Calculations on NaAu3Ga2Al2S8 (Pbam) with r²SCANh, of the electrons alone, at long wavelengths yield a real part of the refractive index of 2.262 and a n_max − n_min of 0.346. Calculations on Zn5GeAs2S4 (P-4m2) with r2SCAN yield a computed direct band gap of 0.90 eV. Calculations on Li16BeCl18 (C222) with an optimally tuned hybrid (PBE-based) yield a tuned percentage of short-range HF exchange of 50.8 % and a Wannier spread Ω of the orbital used for tuning of 1.29 Å². Calculations on WRe2O6 (P4_2/mnm) with r2SCAN yield a formation energy from the elements of -1.70 eV/atom. With r2SCAN, we obtain for BaSrHgGe (F-43m) a net spin moment of 0.00 μ_B/atom. With HSE06, we obtain for Bi2ZnO6 (P42/mnm) a computed band gap E_g of 0.51 eV. Experiment gives it a band gap of 1.8 eV (approximate, n-type conducting). With r2SCAN, we obtain for body-centered cubic Nb a theoretical density of 8.57 g cm⁻³, an energy above the lowest-energy combination of other phases of 0 meV/atom, a cohesive energy per atom of 6.43 eV/atom and a DOS(E_F) of 1.42 per eV per atom. In the lab, it shows a density of 8.55 g/cm³ (annealed sheet) and a cohesive energy of 7.57 eV per atom (tabulated as surface binding energy, taken equal to cohesive energy). With r²SCAN+rVV10 with the gap of HSE06, with independent particles, we obtain for Li4In7AlGe4Sb4 (R3m) (gap: HSE06, wavelength: 365, period: 100, width: 30, height: 200) a film refractive index at 365 nm of 4.05 and a thin-film extinction coefficient (k) at λ = 365 nm of 2.60. With r²SCAN, at 0 K, by one route, we obtain for RbBiF4 (Ama2) a P_s of 32.5 μC/cm². With HSE06, we obtain for HgZn2Se3 (Imm2) a computed band gap E_g of 1.36 eV. Calculations on NaSbO2 (C2/c) with r2SCAN yield a net spin moment of 0.00 μ_B/atom. With r²SCAN, for the best-conducting or the mean polarisation, we obtain for Tb12P3Se10 (R3) (wavelength: 555, thickness: 200) a lowest plasmon energy ħω_p (highest-conductivity or averaged polarization) of 1.99 eV. Calculations on LiRu2O4 (Fd-3m) with r2SCAN yield a formation energy from the elements of -1.34 eV/atom. With r²SCAN+rVV10, we obtain for LiLa3Y3Al3Te2Se12 (10-12) (P3) (remark: perhaps lowered by a distortion) a surface energy γ of 0.70 J/m². Calculations on Zn2I3Cl3 (C2) with r²SCANh, of the electrons alone, at long wavelengths yield a n_max − n_min of 0.591 and a real part of the refractive index of 1.905. Calculations on Tl5SrTiVS8 (P21212) with HSE06 yield a computed band gap E_g of 2.51 eV.